formula & space group & method & elastic modulus C44 [GPa] & ν_H & polycrystalline longitudinal elastic wave velocity v_l [km/s] & polycrystalline transverse sound velocity [km/s] & elastic Debye temperature θ_D [K] \\
\hline
Ag2TaNbO6 & R3 & MACE-MPA-0 (machine-learned potential) & 29.48 & 0.357 & 4.782 & 2.255 & 323.9 \\